Relaxed structures from a DFT study of N in place of O at the head-to-tail 90° domain wall on (101) in tetragonal PbTiO3

They can include metastable forms and reference structures, such as a clean host or a free molecule. Learned potentials proposed many of the starting structures, and made any amorphous part.

The defect with the wall at one place (NO155Pb52Ti52, charge -1), relaxed in r2SCAN+rVV10:
260
Lattice="5.7218 7.7498 0 -5.7218 7.7498 0 2.3966 -0.0001 37.0891" pbc="T T T"
O 1.129 1.938 0.376
O -1.719 5.813 0.432
O 1.129 5.812 0.376
O 4.003 5.812 0.432
O -1.719 9.687 0.432
O 1.129 9.687 0.376
O 4.003 9.687 0.432
O 1.129 13.562 0.376
O -0.271 3.875 1.8
O -0.271 7.75 1.8
O 5.451 7.75 1.8
O -0.271 11.625 1.8
Ti -0.464 1.938 2.062
Ti -0.464 5.812 2.062
Ti -0.464 9.688 2.062
Ti -0.464 13.562 2.062
Pb 2.295 3.875 2.195
Pb -3.427 7.75 2.195
Pb 2.294 7.75 2.195
Pb 2.295 11.625 2.195
O 1.078 1.938 3.235
O -1.785 5.812 3.249
O 1.078 5.813 3.235
O 3.937 5.812 3.249
O -1.785 9.687 3.249
O 1.078 9.687 3.235
O 3.937 9.687 3.249
O 1.078 13.562 3.235
O 2.392 3.875 4.652
O -3.329 7.75 4.652
O 2.392 7.75 4.652
O 2.392 11.625 4.652
Ti -3.574 5.812 4.928
Ti 2.148 5.812 4.929
Ti -3.574 9.687 4.928
Ti 2.148 9.687 4.929
Pb -0.829 3.875 5.049
Pb -0.829 7.75 5.049
Pb 4.893 7.75 5.049
Pb -0.829 11.625 5.049
O 0.834 1.938 6.099
O -2.017 5.812 6.095
O 0.834 5.813 6.099
O 3.705 5.812 6.095
O -2.017 9.688 6.095
O 0.834 9.687 6.099
O 3.704 9.688 6.095
O 0.834 13.562 6.099
O -0.713 3.875 7.517
O -0.714 7.75 7.517
O 5.007 7.75 7.517
O -0.714 11.625 7.518
Ti -0.963 5.812 7.793
Ti 4.759 5.813 7.793
Ti -0.963 9.688 7.793
Ti 4.759 9.687 7.793
Pb 1.784 3.875 7.923
Pb -3.937 7.75 7.922
Pb 1.784 7.75 7.924
Pb 1.784 11.625 7.924
O 0.6 1.937 8.953
O -2.275 5.812 8.963
O 0.6 5.813 8.955
O 3.447 5.812 8.964
O -2.275 9.688 8.963
O 0.6 9.687 8.955
O 3.447 9.688 8.964
O 0.6 13.563 8.953
O 1.896 3.875 10.379
O -3.824 7.75 10.378
O 1.897 7.75 10.381
O 1.895 11.625 10.379
Ti 1.652 1.937 10.658
Ti 1.651 5.813 10.66
Ti 1.651 9.688 10.66
Ti 1.652 13.563 10.658
Pb -1.323 3.874 10.796
Pb -1.321 7.75 10.794
Pb 4.4 7.75 10.797
Pb -1.323 11.627 10.796
O 0.334 1.937 11.822
O -2.513 5.812 11.821
O 0.335 5.814 11.825
O 3.208 5.809 11.822
O -2.513 9.688 11.821
O 0.335 9.687 11.826
O 3.208 9.691 11.822
O 0.334 13.564 11.822
O -1.216 3.878 13.247
O -1.217 7.75 13.241
O 4.496 7.751 13.24
O -1.216 11.623 13.248
Ti -1.462 5.815 13.531
Ti 4.256 5.814 13.537
Ti -1.462 9.686 13.531
Ti 4.256 9.688 13.537
Pb 1.287 3.877 13.655
Pb -4.441 7.751 13.66
Pb 1.295 7.751 13.667
Pb 1.287 11.625 13.656
O 0.097 1.935 14.681
O -2.782 5.821 14.694
O 0.1 5.822 14.685
O 2.935 5.804 14.694
O -2.782 9.68 14.693
O 0.099 9.679 14.685
O 2.935 9.698 14.694
O 0.096 13.566 14.681
O 1.392 3.872 16.094
O -4.335 7.751 16.113
O 1.413 7.751 16.131
O 1.391 11.631 16.095
Ti 1.168 1.944 16.386
Ti 1.171 5.812 16.391
Ti 1.17 9.69 16.391
Ti 1.168 13.559 16.387
Pb 3.915 3.877 16.543
Pb -1.814 7.752 16.537
Pb 3.914 11.626 16.544
Pb 3.922 7.752 16.598
O -0.152 1.973 17.556
O -3.011 5.822 17.559
O -0.153 5.823 17.555
O 2.704 5.763 17.565
O -3.011 9.682 17.558
O -0.153 9.679 17.555
O 2.703 9.74 17.565
O -0.152 13.531 17.556
O 4.048 3.838 18.964
O -1.685 7.752 18.975
N 4.02 7.751 19.016
O 4.046 11.665 18.965
Pb 0.812 3.881 19.347
Ti -1.916 5.809 19.269
Ti 3.8 5.858 19.276
Pb 6.47 7.751 19.327
Ti 3.8 9.644 19.277
Ti -1.916 9.694 19.269
Pb 0.812 11.62 19.347
Pb 0.841 7.751 19.358
O 5.369 5.748 20.424
O -0.364 5.821 20.415
O -0.364 9.683 20.415
O 5.368 9.756 20.425
O 2.485 1.953 20.471
O 2.465 5.791 20.492
O 2.465 9.713 20.492
O 2.485 13.552 20.472
O 1.002 3.882 21.849
O 1.007 7.752 21.821
O 6.673 7.752 21.802
O 1.002 11.621 21.849
Ti 0.993 1.937 22.064
Ti 1.016 5.809 22.071
Ti 1.016 9.692 22.071
Ti 0.993 13.564 22.063
Pb 3.85 3.872 22.169
Pb -1.864 7.749 22.181
Pb 3.837 7.749 22.162
Pb 3.849 11.626 22.169
O 2.409 1.919 23.243
O 2.408 13.585 23.244
O -0.458 5.824 23.258
O 2.416 5.824 23.263
O 5.263 5.812 23.261
O -0.457 9.68 23.258
O 2.416 9.679 23.263
O 5.263 9.691 23.261
O 3.883 3.873 24.645
O 3.882 11.63 24.645
O -1.835 7.751 24.655
O 3.892 7.751 24.667
Ti -1.595 5.812 24.898
Ti 4.122 5.815 24.9
Ti -1.595 9.689 24.898
Ti 4.122 9.686 24.9
Pb 1.376 3.871 25.008
Pb 1.377 7.75 25.008
Pb 7.1 7.75 25.002
Pb 1.376 11.629 25.007
O 2.565 1.939 26.084
O -0.293 5.811 26.096
O 2.566 5.809 26.088
O 5.427 5.806 26.097
O -0.293 9.691 26.097
O 2.566 9.693 26.088
O 5.427 9.696 26.098
O 2.565 13.563 26.084
O 1.254 3.875 27.51
O 1.256 7.751 27.507
O 6.974 7.751 27.506
O 1.254 11.626 27.51
Ti 1.519 1.937 27.755
Ti 1.519 5.812 27.757
Ti 1.519 9.689 27.757
Ti 1.519 13.564 27.755
Pb 4.501 3.876 27.867
Pb -1.221 7.75 27.867
Pb 4.501 7.75 27.866
Pb 4.501 11.624 27.866
O 2.819 1.936 28.946
O -0.053 5.814 28.935
O 2.819 5.813 28.948
O 5.668 5.814 28.935
O -0.053 9.687 28.935
O 2.819 9.688 28.948
O 5.669 9.688 28.935
O 2.819 13.565 28.946
O 4.372 3.875 30.363
O -1.351 7.75 30.363
O 4.371 7.75 30.364
O 4.371 11.626 30.363
Ti -1.086 5.813 30.615
Ti 4.635 5.813 30.615
Ti -1.086 9.688 30.615
Ti 4.635 9.688 30.615
Pb 1.897 3.875 30.727
Pb 7.619 7.75 30.727
Pb 1.898 7.75 30.727
Pb 1.897 11.625 30.727
O 3.064 1.938 31.791
O 0.22 5.813 31.799
O 3.064 5.813 31.791
O 5.942 5.813 31.799
O 0.22 9.688 31.799
O 3.064 9.688 31.791
O 5.942 9.688 31.799
O 3.064 13.563 31.79
O 1.768 3.875 33.218
O 1.768 7.75 33.218
O 7.49 7.75 33.218
O 1.767 11.625 33.218
Ti 2.015 1.938 33.475
Ti 2.015 5.813 33.475
Ti 2.015 9.688 33.475
Ti 2.015 13.562 33.475
Pb 5.003 3.875 33.583
Pb -0.719 7.75 33.583
Pb 5.003 7.75 33.583
Pb 5.003 11.625 33.583
O 0.452 5.813 34.643
O 6.173 5.813 34.643
O 0.452 9.688 34.643
O 6.174 9.687 34.643
O 3.331 1.938 34.659
O 3.331 5.812 34.659
O 3.331 9.688 34.659
O 3.331 13.562 34.659
O 4.859 3.875 36.053
O -0.863 7.75 36.053
O 4.859 7.75 36.053
O 4.859 11.625 36.053
Ti -0.688 5.812 36.33
Ti 5.034 5.812 36.33
Ti -0.688 9.687 36.33
Ti 5.034 9.687 36.33
Pb 2.288 3.875 36.417
Pb 8.01 7.75 36.417
Pb 2.288 7.75 36.417
Pb 2.288 11.625 36.417

The defect with the wall at one place (NO155Pb52Ti52, charge -1), relaxed in r2SCAN+rVV10:
260
Lattice="5.7218 7.7498 0 -5.7218 7.7498 0 2.1353 -0.0001 37.0891" pbc="T T T"
O 1.12 1.938 0.376
O -1.727 5.813 0.431
O 1.121 5.813 0.376
O 3.994 5.813 0.431
O -1.728 9.688 0.431
O 1.12 9.688 0.376
O 3.994 9.688 0.431
O 1.121 13.562 0.375
O -0.278 3.875 1.799
O -0.278 7.75 1.799
O 5.444 7.75 1.799
O -0.278 11.625 1.799
Ti -0.472 1.938 2.058
Ti -0.472 5.813 2.058
Ti -0.472 9.687 2.058
Ti -0.472 13.562 2.058
Pb 2.286 3.875 2.191
Pb -3.436 7.75 2.191
Pb 2.286 7.75 2.191
Pb 2.286 11.625 2.191
O 1.071 1.938 3.233
O -1.792 5.812 3.248
O 1.071 5.813 3.233
O 3.93 5.812 3.248
O -1.792 9.688 3.248
O 1.071 9.687 3.233
O 3.93 9.688 3.248
O 1.071 13.562 3.233
O 2.387 3.875 4.65
O -3.335 7.75 4.65
O 2.387 7.75 4.65
O 2.386 11.625 4.649
Ti -3.58 5.812 4.924
Ti 2.141 5.812 4.924
Ti -3.58 9.688 4.924
Ti 2.141 9.687 4.924
Pb -0.836 3.875 5.043
Pb -0.836 7.75 5.043
Pb 4.886 7.75 5.043
Pb -0.836 11.625 5.043
O 0.829 1.938 6.096
O -2.023 5.812 6.092
O 0.829 5.813 6.096
O 3.699 5.812 6.092
O -2.022 9.688 6.092
O 0.829 9.687 6.096
O 3.699 9.688 6.092
O 0.829 13.562 6.096
O -0.717 3.875 7.514
O -0.718 7.75 7.514
O 5.004 7.75 7.513
O -0.717 11.625 7.514
Ti -0.967 1.938 7.787
Ti -0.967 5.812 7.787
Ti -0.967 9.688 7.787
Ti -0.967 13.562 7.787
Pb 1.78 3.875 7.917
Pb -3.942 7.75 7.915
Pb 1.779 7.75 7.917
Pb 1.78 11.624 7.917
O 0.597 1.937 8.949
O 0.597 13.563 8.949
O -2.279 5.812 8.959
O 0.596 5.814 8.951
O 3.443 5.812 8.96
O -2.279 9.688 8.959
O 0.596 9.686 8.951
O 3.443 9.688 8.96
O 1.894 3.875 10.374
O -3.826 7.75 10.374
O 1.895 7.75 10.377
O 1.893 11.625 10.374
Ti 1.649 1.937 10.651
Ti 1.648 5.813 10.653
Ti 1.648 9.687 10.654
Ti 1.649 13.563 10.651
Pb -1.326 3.874 10.788
Pb -1.324 7.75 10.786
Pb 4.397 7.75 10.789
Pb -1.326 11.627 10.788
O 0.333 1.937 11.817
O -2.514 5.812 11.816
O 0.333 5.814 11.821
O 3.206 5.809 11.816
O -2.514 9.688 11.815
O 0.333 9.687 11.822
O 3.206 9.692 11.817
O 0.333 13.564 11.817
O -1.217 3.878 13.242
O -1.218 7.75 13.236
O 4.494 7.751 13.235
O -1.217 11.623 13.242
Ti -1.465 5.815 13.523
Ti 4.253 5.814 13.529
Ti -1.465 9.686 13.522
Ti 4.252 9.687 13.529
Pb 1.284 3.877 13.648
Pb 1.284 11.624 13.648
Pb -4.444 7.751 13.651
Pb 1.293 7.751 13.661
O 0.094 1.934 14.676
O -2.783 5.821 14.687
O 0.096 5.822 14.68
O 2.933 5.803 14.687
O -2.783 9.68 14.687
O 0.096 9.679 14.68
O 2.933 9.699 14.688
O 0.093 13.567 14.676
O 1.388 3.871 16.088
O -4.335 7.751 16.108
O 1.408 7.751 16.128
O 1.387 11.631 16.089
Ti 1.159 1.944 16.377
Ti 1.16 5.812 16.384
Ti 1.16 9.69 16.384
Ti 1.159 13.559 16.378
Pb -1.815 3.874 16.536
Pb -1.821 7.752 16.527
Pb -1.814 11.628 16.534
Pb 3.916 7.751 16.596
O -3.014 9.683 17.55
O -0.155 1.971 17.55
O -3.015 5.82 17.55
O -0.158 5.821 17.552
O 2.697 5.759 17.556
O -0.158 9.68 17.552
O 2.696 9.743 17.557
O -0.155 13.532 17.551
O -1.687 3.912 18.966
O -1.697 7.751 18.975
N 3.999 7.751 19.013
O -1.685 11.591 18.965
Ti -1.953 5.809 19.255
Ti 3.757 5.857 19.267
Pb 6.428 7.751 19.337
Ti 3.757 9.645 19.268
Ti -1.952 9.694 19.255
Pb 0.773 3.881 19.356
Pb 0.799 7.751 19.363
Pb 0.774 11.621 19.356
O 2.463 1.955 20.449
O -0.386 5.82 20.426
O 5.342 5.753 20.436
O -0.386 9.682 20.426
O 5.341 9.749 20.437
O 2.463 13.549 20.45
O 2.438 5.792 20.476
O 2.438 9.711 20.477
O 0.953 7.751 21.831
O 6.631 7.752 21.819
O 0.95 3.882 21.859
O 0.951 11.621 21.859
Ti 0.753 1.939 22.096
Ti 0.77 5.811 22.098
Pb 3.488 7.75 22.147
Ti 0.77 9.691 22.098
Ti 0.753 13.563 22.095
Pb 3.492 3.878 22.158
Pb -2.23 7.751 22.165
Pb 3.492 11.623 22.158
O 2.271 1.923 23.241
O 2.27 13.58 23.241
O -0.597 5.822 23.298
O 2.272 5.824 23.259
O 5.122 5.812 23.303
O -0.597 9.68 23.299
O 2.272 9.679 23.259
O 5.122 9.691 23.303
O 3.663 3.873 24.663
O -2.053 7.751 24.668
O 3.674 7.751 24.686
O 3.663 11.629 24.663
Ti -1.854 5.813 24.899
Ti 3.865 5.816 24.903
Ti -1.853 9.689 24.899
Ti 3.864 9.686 24.903
Pb 1.11 3.874 25.024
Pb 1.112 7.75 25.021
Pb 6.834 7.75 25.022
Pb 1.11 11.627 25.024
O 2.317 1.938 26.09
O -0.543 5.811 26.108
O 2.318 5.81 26.094
O 5.178 5.806 26.111
O -0.543 9.691 26.109
O 2.318 9.693 26.094
O 5.177 9.696 26.111
O 2.317 13.565 26.09
O 0.998 3.876 27.511
O 0.999 7.751 27.508
O 6.717 7.751 27.507
O 0.998 11.626 27.511
Ti 1.255 1.938 27.759
Ti 1.256 5.813 27.762
Ti 1.256 9.688 27.762
Ti 1.255 13.563 27.759
Pb 4.238 3.876 27.86
Pb -1.484 7.75 27.861
Pb 4.238 7.751 27.86
Pb 4.238 11.624 27.86
O 2.558 1.937 28.948
O -0.312 5.814 28.94
O 5.41 5.814 28.94
O -0.312 9.687 28.94
O 5.41 9.688 28.94
O 2.557 13.565 28.949
O 2.558 5.813 28.951
O 2.558 9.688 28.951
O 4.106 3.875 30.366
O -1.616 7.75 30.366
O 4.106 7.751 30.367
O 4.106 11.626 30.366
Ti -1.352 5.813 30.615
Ti 4.37 5.813 30.615
Ti -1.352 9.688 30.615
Ti 4.37 9.688 30.615
Pb 1.633 3.875 30.727
Pb 1.633 7.75 30.728
Pb 7.354 7.75 30.727
Pb 1.633 11.625 30.727
O 2.797 1.938 31.792
O -0.047 5.813 31.802
O 2.797 5.813 31.793
O 5.675 5.813 31.802
O -0.047 9.688 31.802
O 2.797 9.688 31.792
O 5.675 9.688 31.802
O 2.797 13.563 31.792
O 1.5 3.875 33.219
O 1.5 7.75 33.219
O 7.221 7.75 33.219
O 1.499 11.625 33.219
Ti 1.747 1.938 33.474
Ti 1.747 5.813 33.474
Ti 1.747 9.688 33.474
Ti 1.747 13.563 33.474
Pb 4.735 3.875 33.58
Pb -0.986 7.75 33.58
Pb 4.736 7.75 33.58
Pb 4.736 11.625 33.58
O 0.183 5.813 34.643
O 5.905 5.813 34.643
O 0.183 9.688 34.643
O 5.905 9.688 34.643
O 3.062 1.938 34.659
O 3.062 5.813 34.66
O 3.062 9.688 34.66
O 3.062 13.562 34.659
O 4.589 3.875 36.053
O -1.133 7.75 36.053
O 4.589 7.75 36.053
O 4.589 11.625 36.053
Ti -0.957 5.812 36.328
Ti 4.764 5.813 36.328
Ti -0.957 9.687 36.328
Ti 4.765 9.688 36.328
Pb 2.019 3.875 36.413
Pb 2.019 7.75 36.413
Pb 7.741 7.75 36.413
Pb 2.019 11.625 36.413

The defect with the wall at one place (NO155Pb52Ti52, charge -1), relaxed in r2SCAN+rVV10:
260
Lattice="5.7218 7.7498 0 -5.7218 7.7498 0 3.587 -0.0001 37.0891" pbc="T T T"
O -1.317 1.938 0.442
O -4.191 5.813 0.387
O -1.317 5.813 0.442
O 1.531 5.813 0.387
O -4.191 9.688 0.387
O -1.317 9.688 0.442
O 1.531 9.688 0.387
O -1.317 13.563 0.442
O 0.133 3.876 1.809
O 0.133 7.75 1.809
O 5.855 7.751 1.809
O 0.133 11.626 1.809
Ti -0.06 1.938 2.068
Ti -0.06 5.813 2.068
Ti -0.06 9.688 2.068
Ti -0.06 13.563 2.068
Pb 2.698 3.876 2.2
Pb -3.024 7.75 2.2
Pb 2.698 7.75 2.2
Pb 2.698 11.625 2.2
O 1.483 1.938 3.243
O 1.482 5.813 3.243
O 1.483 9.688 3.243
O 1.483 13.563 3.243
O -1.38 5.813 3.258
O 4.342 5.813 3.258
O -1.38 9.688 3.258
O 4.342 9.688 3.258
O 2.799 3.876 4.659
O -2.923 7.75 4.659
O 2.799 7.75 4.659
O 2.799 11.625 4.659
Ti -3.168 5.813 4.934
Ti 2.554 5.813 4.934
Ti -3.168 9.688 4.934
Ti 2.554 9.688 4.934
Pb -0.424 3.876 5.052
Pb -0.424 7.75 5.052
Pb 5.298 7.75 5.051
Pb -0.424 11.625 5.051
O 1.241 1.938 6.106
O -1.61 5.813 6.101
O 1.241 5.813 6.106
O 4.112 5.813 6.1
O -1.61 9.688 6.101
O 1.241 9.688 6.106
O 4.112 9.688 6.1
O 1.241 13.563 6.106
O -0.307 3.876 7.523
O -0.307 7.75 7.523
O 5.415 7.75 7.523
O -0.307 11.625 7.523
Ti -0.556 1.938 7.797
Ti -0.556 5.813 7.797
Ti -0.556 9.688 7.797
Ti -0.556 13.563 7.797
Pb 2.187 3.876 7.923
Pb -3.535 7.75 7.923
Pb 2.187 7.75 7.923
Pb 2.187 11.625 7.923
O 1.007 1.938 8.959
O -1.871 5.813 8.967
O 1.007 5.813 8.959
O 3.851 5.813 8.967
O -1.871 9.688 8.967
O 1.007 9.688 8.959
O 3.851 9.689 8.967
O 1.007 13.563 8.959
O 2.304 3.876 10.383
O -3.419 7.75 10.383
O 2.304 7.75 10.383
O 2.304 11.625 10.383
Ti 2.07 1.938 10.663
Ti 2.07 5.813 10.663
Ti 2.07 9.688 10.663
Ti 2.07 13.563 10.663
Pb -0.914 3.875 10.788
Pb -0.913 7.75 10.786
Pb 4.809 7.75 10.786
Pb -0.914 11.626 10.788
O 0.744 1.939 11.83
O -2.1 5.813 11.821
O 0.745 5.814 11.831
O 3.623 5.813 11.821
O -2.1 9.688 11.821
O 0.744 9.687 11.831
O 3.623 9.688 11.821
O 0.744 13.562 11.83
O -0.786 3.878 13.232
O -0.783 7.75 13.227
O 4.941 7.75 13.225
O -0.786 11.623 13.232
Ti -0.957 5.815 13.529
Ti 4.767 5.815 13.532
Ti -0.957 9.686 13.529
Ti 4.767 9.686 13.532
Pb 1.791 3.874 13.621
Pb -3.941 7.75 13.635
Pb 1.796 7.75 13.626
Pb 1.791 11.627 13.621
O 0.559 1.946 14.646
O 0.556 5.821 14.65
O 0.556 9.681 14.65
O 0.559 13.555 14.646
O -2.321 5.823 14.709
O 3.4 5.815 14.706
O -2.321 9.678 14.709
O 3.4 9.686 14.706
O 1.963 3.879 16.059
O -3.782 7.75 16.095
O 1.967 7.75 16.081
O 1.963 11.622 16.059
Ti 2.125 5.808 16.344
Ti 2.125 9.693 16.344
Ti 2.126 1.941 16.35
Ti 2.126 13.56 16.35
Pb -0.648 3.87 16.515
Pb -0.642 7.751 16.509
Pb -0.648 11.63 16.515
Pb 5.07 7.75 16.574
O 0.619 1.994 17.529
O -2.263 5.822 17.529
O 0.608 5.818 17.524
O 3.453 5.777 17.529
O -2.263 9.679 17.529
O 0.608 9.683 17.524
O 3.454 9.724 17.529
O 0.619 13.507 17.529
O -0.729 3.91 18.933
O -0.717 7.75 18.944
O -0.73 11.591 18.933
N 5.027 7.75 18.977
Ti -0.452 5.807 19.226
Ti 5.282 5.857 19.24
Ti 5.282 9.644 19.24
Ti -0.451 9.694 19.226
Pb 2.531 3.872 19.327
Pb -3.218 7.751 19.335
Pb 2.602 7.75 19.309
Pb 2.531 11.629 19.327
O 0.874 1.957 20.44
O -2.016 5.819 20.404
O 0.847 5.795 20.416
O 3.701 5.753 20.415
O -2.016 9.682 20.404
O 0.847 9.706 20.416
O 3.701 9.748 20.415
O 0.874 13.543 20.44
O -3.34 7.75 21.824
O 2.418 7.75 21.815
O 2.384 3.87 21.852
O 2.384 11.631 21.852
Ti 2.649 1.94 22.069
Ti 2.658 5.81 22.072
Ti 2.658 9.691 22.072
Ti 2.649 13.561 22.07
Pb -0.083 3.869 22.17
Pb -0.079 7.75 22.173
Pb 5.639 7.751 22.163
Pb -0.083 11.632 22.17
O 1.078 1.929 23.263
O -1.772 5.821 23.264
O 1.079 5.825 23.251
O 3.952 5.812 23.271
O -1.772 9.68 23.265
O 1.079 9.676 23.251
O 3.952 9.689 23.271
O 1.078 13.572 23.263
O -0.23 3.878 24.677
O -0.237 7.75 24.679
O 5.483 7.75 24.697
O -0.23 11.623 24.677
Ti 0.032 5.813 24.918
Ti 5.755 5.815 24.922
Ti 0.032 9.688 24.918
Ti 5.755 9.686 24.922
Pb 3.016 3.875 25.028
Pb -2.705 7.75 25.024
Pb 3.016 7.75 25.03
Pb 3.016 11.626 25.028
O 1.329 1.94 26.12
O -1.544 5.812 26.102
O 1.329 5.813 26.113
O 4.176 5.806 26.104
O -1.544 9.689 26.102
O 1.329 9.688 26.113
O 4.176 9.695 26.104
O 1.329 13.561 26.12
O 2.868 3.875 27.531
O -2.852 7.75 27.529
O 2.872 7.75 27.527
O 2.868 11.626 27.531
Ti 3.134 1.938 27.772
Ti 3.135 5.812 27.773
Ti 3.135 9.689 27.773
Ti 3.134 13.563 27.772
Pb 0.395 3.875 27.883
Pb 0.395 7.75 27.883
Pb 6.118 7.75 27.883
Pb 0.395 11.626 27.883
O 1.559 1.937 28.954
O -1.288 5.814 28.965
O 1.559 5.814 28.952
O 4.434 5.813 28.966
O -1.288 9.687 28.965
O 1.559 9.687 28.952
O 4.434 9.689 28.966
O 1.559 13.564 28.954
O 0.257 3.876 30.379
O 0.256 7.75 30.379
O 5.978 7.75 30.381
O 0.257 11.625 30.379
Ti 0.518 5.813 30.628
Ti 6.24 5.813 30.629
Ti 0.518 9.688 30.628
Ti 6.24 9.688 30.629
Pb 3.502 3.875 30.739
Pb -2.22 7.75 30.739
Pb 3.502 7.75 30.74
Pb 3.502 11.626 30.74
O 1.824 1.938 31.815
O -1.055 5.813 31.806
O 1.824 5.813 31.814
O 4.667 5.812 31.806
O -1.055 9.688 31.806
O 1.824 9.688 31.814
O 4.667 9.689 31.806
O 1.824 13.563 31.815
O 3.366 3.875 33.231
O -2.356 7.75 33.231
O 3.366 7.75 33.231
O 3.366 11.625 33.231
Ti 3.612 1.938 33.486
Ti 3.612 5.813 33.486
Ti 3.612 9.688 33.486
Ti 3.612 13.563 33.486
Pb 0.878 3.876 33.593
Pb 0.878 7.75 33.593
Pb 6.6 7.75 33.593
Pb 0.878 11.625 33.593
O 2.047 1.938 34.655
O -0.795 5.813 34.672
O 2.047 5.813 34.655
O 4.927 5.813 34.672
O -0.795 9.688 34.672
O 2.047 9.688 34.655
O 4.927 9.688 34.672
O 2.047 13.563 34.655
O 0.73 3.876 36.064
O 0.73 7.75 36.064
O 6.452 7.751 36.065
O 0.73 11.625 36.064
Ti 0.905 5.813 36.339
Ti 6.626 5.813 36.339
Ti 0.905 9.688 36.339
Ti 6.626 9.688 36.339
Pb 3.881 3.876 36.424
Pb -1.841 7.75 36.424
Pb 3.881 7.75 36.424
Pb 3.881 11.625 36.424
